DFT results

Q: What does GGA-PBEsol give for the band of the Si-O stretch of O bonded to Si and two Zr (mixed with the skeletal bend at Si bonded to three C and O; one mode per cell) at the reacting site after the step O-H* + SiMe3(NMe2) → O-SiMe3* + HNMe2 on hydroxylated monoclinic ZrO2(-111) (bridging OH density 4.5 nm⁻²) (cell area 1.3 nm²) (remark: the product may have lower forms)?
A: The average length of the stretching bonds is 1.670 angstrom.

Task: estimate the r²SCAN+rVV10 result for the band of the Si-H stretch of SiH bonded to three Si (2 modes per cell) at the reacting site before the step PH3(g) → PH2* + H* (at two bonded surface atoms (bare Si and bare Si)) on (110)-oriented silicon with hydrogen surface termination outside the reaction site (cell area 1.3 nm²).
Answer: average length of the stretching bonds 1.496 angstrom and Cartesian interatomic force constant along the bond 15.7 eV/Å²

Task: estimate the GGA-PBEsol result for the band of the antisymmetric N-H stretch of weakly hydrogen-bonded NH2 bonded to Si (5 modes per cell) at the reacting site after the step N-H* + MoCl5 → N-MoCl4* + HCl on β-Si3N4(0001) with surface densities of 6.0 nm⁻² for NH2 and 6.0 nm⁻² for NH (cell area 1.5 nm²) (remark: the product may have lower forms).
Answer: average length of the stretching bonds 1.022 angstrom

Q: What does GGA-PBEsol give for the band of the O-H stretch of OH bonded to two Al (the lower in wavenumber of 2 such; one mode per cell) at the reacting site before the step O-H* + O-HfCl3* → (O)2HfCl2* + HCl (earlier: HfCl4 binds at O-H and loses Cl as HCl) on hydroxylated α-Al2O3(0001) surface with 15.3 bridging OH groups per nm² (cell area 1.4 nm²)?
A: The average length of the stretching bonds is 0.974 angstrom.

Task: estimate the GGA-PBEsol result for the band of the O-H stretch of hydrogen-bonded OH bonded to Si (one mode per cell) at the reacting site after the step O-H* + Ru(EtCp)(dmpd) → O-Ru(EtCp)* + Hdmpd (dmpd = 2,4-dimethylpentadienyl) on (101) surface of α-cristobalite SiO2 with 4.9 Q³ silanols/nm² (cell area 1.6 nm²) (remark: the product may have lower forms).
Answer: average length of the stretching bonds 0.995 angstrom

Q: What does r²SCAN+rVV10 give for the band of the O-H stretch of OH bonded to two Zn (the higher in wavenumber of 2 such; one mode per cell) on amorphous InGaZnO4 surface model (OH coverage = 6.9 nm⁻²) (cell area 1.2 nm²) (remark: one small patch, and a learned potential made the glass)?
A: The average length of the stretching bonds is 0.961 angstrom and the Cartesian interatomic force constant along the bond is 50.0 eV/Å².

Task: estimate the GGA-PBEsol result for the band of the Ge-H stretch of GeH bonded to four Ge (one mode per cell) at the reacting site after the step GeH3* → GeH* + H2(g) (at two bonded surface atoms (Ge-GeH3 and Ge-H)) on (110)-oriented germanium with hydrogen surface termination outside the reaction site (cell area 1.4 nm²) (remark: the product may have lower forms).
Answer: average length of the stretching bonds 1.556 angstrom

Task: estimate the GGA-PBEsol result for the band of the antisymmetric C-H stretch of CH3 bonded to C (2 modes per cell) at the reacting site after the step O-H* + ZnEt2 → O-ZnEt* + C2H6 on (-111) facet of monoclinic HfO2 hydroxylated to 2.3 terminal and 2.3 bridging OH sites per nm² (cell area 1.3 nm²) (remark: the product may have lower forms).
Answer: average length of the stretching bonds 1.107 angstrom